Calculated properties

optB88-vdW run on La3Pd2Pt2Ga4 [Immm] (remark: doubtful: it includes the strain energy of another functional's geometry) finished: energy of mixing ΔE_mix (reference states: La3Pd4Ga4 and La3Pt4Ga4, both in space group Immm) = -27.51 meV/atom